Calculated properties

With r2SCAN+rVV10, we obtain for the band of the Hf-Cl stretch of Cl bonded to Hf (one mode per cell) at the reacting site before the step (O)2HfCl2* + H2O → (O)2HfCl(OH)* + HCl (earlier: HfCl4 binds at O-H and loses Cl as HCl, then the grafted group loses Cl as HCl to another O-H) on a-SiO2 surface at a coverage of 4.1 OH/nm² (lateral cell size 1.5 nm²) (remark: one small patch, and a learned potential made the glass) a bond length averaged over the stretching bonds of 2.309 Å and a bond-projected interatomic force constant in Cartesian coordinates of 16.2 eV/Å².